Q: What does r2SCAN, initial state alone give for monoclinic In2HSe3I in Cm (element: Se)?
A: The average Se 3d5/2 binding energy in the initial-state approximation is 53.19 eV and the maximum Se 3d5/2 BE difference between sites (initial-state estimate) is 1.63 eV.